the gas-phase reaction CH3C(CH2)NC(CH3)NCCH2 → CH3C(NH)NCCH2 + CH2CCH2 | optB88-vdW//PBE0-D3(BJ) (remark: not checked against measurements) | ΔH_298K of reaction: 134.0 kJ/mol